{"compound": "Zn migration along the Si⁰-Si²⁺-O path at the Si(001)/SiO2 interface under -1.5% strain (model B, entry 21, Si-Si bond length 2.35 Å, Si-O-Si bond angle 142°)", "method": "DFT-HSE06", "final-state energy relative to the initial state of the hop [eV]": 1.62, "migration barrier [eV]": 3.20}
{"compound": "oxygen adsorbed on a single atomic layer of aluminum on silver (111)", "method": "RPA (VASP)", "adsorption energy E_ads of O at 1/4 monolayer [eV]": -4.20, "E_ads(O) from 1/4 to 1/2 ML [eV]": -5.12, "differential adsorption energy of oxygen on going from 1/2 to 1 monolayer [eV]": -5.93}
{"compound": "Σ5 twist (100) grain boundary in Co, second form, with B in hole 1 and S in hole 2", "method": "PET-OMATPES (a learned potential)", "average segregation energy per defect [eV]": -2.48, "grain boundary energy (GBE) [J/m²]": -0.954, "grain boundary excess volume [Å]": 0.646}
{"compound": "O/Pd(111) after exposure to 30 L of O2 at 200 K", "method": "kinetic Monte Carlo on the mean of r2SCAN and BEEF-vdW", "O adatom coverage [ML]": 0.21}
{"compound": "(10-14) grain boundary in Ru, second form, with its roomy atom taken out, in a 2-fold cell", "method": "r2SCAN (our DFT code, on a learned potential's structure)", "specific resistance [fΩ m²]": 0.5889}
{"compound": "oxygen on a -1% strained magnesium (0001) surface with a layer of gold just beneath the top atomic layer", "method": "PET-MAD (a learned potential)", "adsorption energy E_ads of O at 1/4 monolayer [eV]": -5.46, "E_ads(O) from 1/4 to 1/2 ML [eV]": -5.64, "differential adsorption energy of oxygen on going from 1/2 to 1 monolayer [eV]": -5.46, "perpendicular O–substrate stretch at θ = 1/4 ML [cm-1]": 288}
{"compound": "Se in a void of the film (site 1, with 4 Ti and 6 Si as neighbours) at a contact of amorphous Ti0.50Si0.50 on Si, wide sample 1", "method": "r2SCAN (VASP, relaxed)", "bulk-to-site segregation energy [eV]": -0.553, "ΔΦBn [eV]": -0.0769, "change in volume relative to the undoped structure [Å3]": 11.6}
{"compound": "Σ3(111) twin boundary in iridium with silicon replacing the host atom at the small-volume site in a 2-fold supercell", "method": "PET-MAD (a learned potential)", "average segregation energy per defect [eV]": -0.144, "grain boundary excess volume [Å]": 0.979}
{"compound": "interfacial C hopping in -6.0%-strained Si(111)/SiO2 (model A, path Si⁰-Si¹⁺-O, entry 40: r(Si-Si) = 2.33 Å, θ(Si-O-Si) = 140°)", "method": "PET-MAD (a learned potential)", "final-state energy relative to the initial state of the hop [eV]": 2.85, "migration barrier [eV]": 3.50}
{"compound": "In for Si in plane 2 (site 1, with 1 Ti and 4 Si as neighbours) at a contact of amorphous Ti0.50Si0.50 on Si, sample 11", "method": "a tunnelling model on r2SCAN (VASP, relaxed)", "log10(ρc [Ω·cm²])": -8.84}
{"compound": "O/Pb(111) system at an applied strain of +3%", "method": "the mean of r2SCAN and BEEF-vdW", "remark": "the structure didn't stay intact", "adsorption energy E_ads of O at 1/4 monolayer [eV]": -1.45, "E_ads(O) from 1/4 to 1/2 ML [eV]": -1.27, "differential adsorption energy of oxygen on going from 1/2 to 1 monolayer [eV]": -1.63, "work-function change Δφ at 1/4 monolayer [eV]": -0.18, "E(swapped) − E(unswapped) for the top two layers under oxygen [eV atom⁻¹]": 0.00}
{"compound": "Al replacing Si in the amorphous layer at the Ti0.62Si0.38/Si interface (site 6, 9-fold Ti coordination, sample 2)", "method": "a tunnelling model on HSE06+SOC", "log10(ρc [Ω·cm²])": -8.54}
{"compound": "Σ3(112) boundary in molybdenum, modeled in a 2-fold cell, with C occupying interstitial void 2 and S substituting for Mo at the compressed site", "method": "PET-MAD (a learned potential)", "average segregation energy per defect [eV]": -0.594, "grain boundary energy (GBE) [J/m²]": -0.196, "grain boundary excess volume [Å]": 0.765}
{"compound": "Σ5(310) Rh GB with B_i at site 1", "method": "r2SCAN (our DFT code, on a learned potential's structure, coarse mesh)", "average segregation energy per defect [eV]": -1.09, "grain boundary energy (GBE) [J/m²]": 0.709}
{"compound": "a Σ5 twist (100) grain boundary in Ir with Cl for its roomy atom", "method": "LDA (CP2K, on a learned potential's structure)", "specific resistance [fΩ m²]": 0.7329}
{"compound": "B hopping along Si²⁺-N(for O)-Si⁴⁺ at a Si(001)/SiO2 interface, model B (across 29: Si-O-Si 160°) at +7.0% strain", "method": "PET-MAD (a learned potential)", "final-state energy relative to the initial state of the hop [eV]": 0.223, "migration barrier [eV]": 1.61}